DFT results

ScVGe4 in F222
functional: DFT-LDA
density of electronic states g(E) within roughly 0.2 eV on either side of the Fermi level: 0.424 states/eV per atom

CdI2-type iron(II) bromide, sheet, layer count 1
functional: r²SCAN+rVV10
density of electronic states g(E) within roughly 0.2 eV on either side of the Fermi level: 0.812 states/eV per atom
spin polarization ratio near the Fermi energy: -100 %
maximum local spin moment: 3.577 Bohr magnetons

Pb2SSe in No. 129, antimony substituting for sulfur, 1/8 substitution
functional: revTPSS
remark: doubtful: the smearing may have much effect on the result
net spin magnetic moment per cell: 0.002 Bohr magnetons
maximum local spin moment: 0.000 Bohr magnetons

Cu3Au-type PtNi3, (111) surface plane, slab thickness = 6.3 Å
functional: r2SCAN meta-GGA
work function Φ: 4.8 eV

In5Ga2AlSb8 in No. 38, silicon substituting for gallium, 1/4 substitution
functional: optB88-vdW
remark: doubtful: it includes the strain energy of another functional's geometry
ΔE_sub: 1.1 eV

Mn3ReNi8In4 in Pm-3m
functional: SevenNet-l3i5 (machine-learned potential)
G_VRH: 24.41 GPa
Hill-averaged Young's modulus: 69.28 GPa
highest zone-center phonon frequency of the computed cell: 216.2 cm-1
mixing energy relative to MnNi2In and ReNi2In in the Fm-3m structure: 28.28 meV per atom
Poisson's ratio (Voigt–Reuss–Hill average): 0.419

SnGeS2Se2 in No. 6
functional: rev-vdW-DF2
remark: doubtful: the gap is so narrow that the bands may be inverted
electron effective mass: 0.41 m₀

GeSc2SeTe3 in No. 44, (010) surface plane, slab thickness = 14.5 Å
functional: HSE06 hybrid DFT
CBM depth below vacuum: 3.9 eV